First-principles data

According to r2SCAN + SOC, Ca2ScGaS5 (Cmc21) has a valence spin splitting of 0.00 meV, a valence spin splitting coefficient α of 0.06 eV Å and a conduction spin splitting of 0.00 meV.
At the r2SCAN + SOC level, monoclinic C8H6N6NiZn (C2/c, monoclinic) shows a valence spin splitting of 0.00 meV, a valence spin splitting coefficient α of 0.00 eV Å, a conduction spin splitting of 0.00 meV and a conduction spin splitting coefficient α of 0.00 eV Å.
At the r2SCAN + SOC level, chalcopyrite MgSiN2 shows a valence spin splitting of 0.00 meV and a conduction spin splitting of 0.00 meV.
At the r2SCAN + SOC level, Mg2In2Te5 (P-3m1) shows a valence spin splitting of 0.00 meV, a valence spin splitting coefficient α of 0.00 eV Å, a conduction spin splitting of 0.00 meV and a conduction spin splitting coefficient α of 0.00 eV Å.
According to r2SCAN + SOC, 6H-PbI2 (P3m1, trigonal) has a valence spin splitting of 0.00 meV, a conduction spin splitting of 0.00 meV and a conduction spin splitting coefficient α of 0.05 eV Å.
At the r2SCAN + SOC level, tetragonal Ca1 Pb1 Se2 (P4/mmm, tetragonal) shows a valence spin splitting of 0.00 meV, a valence spin splitting coefficient α of 0.00 eV Å, a conduction spin splitting of 0.00 meV and a conduction spin splitting coefficient α of 0.00 eV Å.
According to r2SCAN + SOC, monoclinic Cl2 O1 Se1 (P2_1/c, monoclinic) has a valence spin splitting of 0.00 meV, a valence spin splitting coefficient α of 0.00 eV Å, a conduction spin splitting of 0.00 meV and a conduction spin splitting coefficient α of 0.00 eV Å.
According to r2SCAN + SOC, Cs3CaCd2F9 (P-3m1) has a valence spin splitting of 0.00 meV, a valence spin splitting coefficient α of 0.00 eV Å, a conduction spin splitting of 0.00 meV and a conduction spin splitting coefficient α of 0.00 eV Å.
According to r2SCAN + SOC, monoclinic Br6 Pb1 Pd1 (C2/c, monoclinic) has a valence spin splitting of 0.00 meV, a valence spin splitting coefficient α of 0.00 eV Å, a conduction spin splitting of 0.00 meV and a conduction spin splitting coefficient α of 0.00 eV Å.
At the r2SCAN + SOC level, orthorhombic Cu2 Se4 Sn1 Sr1 (I222, orthorhombic) shows a valence spin splitting of 0.00 meV, a valence spin splitting coefficient α of 0.11 eV Å, a conduction spin splitting of 0.00 meV and a conduction spin splitting coefficient α of 0.13 eV Å.
At the r2SCAN + SOC level, rhombohedral Mg1 Te1 (R-3m, rhombohedral) shows a valence spin splitting of 0.00 meV, a valence spin splitting coefficient α of 0.00 eV Å, a conduction spin splitting of 0.00 meV and a conduction spin splitting coefficient α of 0.00 eV Å.
According to r2SCAN + SOC, cubic KClO4 has a valence spin splitting of 0.00 meV and a conduction spin splitting of 0.00 meV.